Simulation summary

compound	system	functional	remark	quadrupole coupling C_Q of ⁶⁷Zn [MHz]
am-InGaZnO4	Zn atom (bonded to 4 O; 3.23 Å from the defect) at interstitial H (charge -1; as H on metal; nearest metals In at 1.9 Å, In at 1.9 Å, Ga at 2.8 Å, Ga at 2.8 Å and Zn at 3.2 Å)	LAK on r2SCAN geometries	such values missed their lab check; a learned potential made the glass; usually not the lowest form at this charge; includes a lasting rearrangement of the glass	33.7